Computed values

A Ga antisite on the N site in wurtzite gallium mononitride (charge +2, spin 1, about C3v symmetry, nucleus: Ga with 4 N at 1.92 to 1.95 Å, 5.01 Å from the atom with the most spin, mean of 6 alike) was studied in DD-PBE0 on HSE06 geometries, where its e²qQ/h for ⁶⁹Ga equals -9.42 MHz and its Voronoi spin population of the atom equals 0.008 electrons. Within HSE06, H at an interstitial site next to a N substitutional on O in beta-gallia (charge +1, spin 1/2, on the O site with 3 Ga at a mean 1.87 Å, about C1 symmetry, nucleus: Ga with 5 O at 1.95 to 2.11 Å and 1 N at 1.96 Å, 1.96 Å from the atom with the most spin) (remark: this charge is never the stable one; the sign means little, as η is near 1) is found to have an e²qQ/h for ⁶⁹Ga of -21.5 MHz and an electric field gradient asymmetry parameter of 0.90.